DFT results

- SiMe3Cl adsorbed on bare tetragonal SrTiO3(001), TiO2-ended, coverage 0.83 per nm², reacted: split into SiC3H9 (on O and Ti) and Cl (on Ti), 1 Si-Cl bond opened: HSE06-D3//r2SCAN+rVV10 (remark: not checked against measurements; the real surface's reconstruction is left out; other products may be lower) reactive adsorption energy from the gas (negative if exothermic) -2.39 eV